DFT results

rutile TiO2 (P42/mnm), Os on Ti's site, charge 0, spin 1, about D2h symmetry, nucleus: Os with 6 O at 1.95 to 2.01 Å, part of the defect and with the most spin; r²SCAN on HSE06 geometries (remark: transition-metal guests' couplings missed their lab check; the orbital term is left out, and may be large; the isotropic part lacks core polarization; in a test radical the isotropic part was over 25% off the all-electron value); b(¹⁸⁹Os) (with A∥ = a + 2b) 32.8 MHz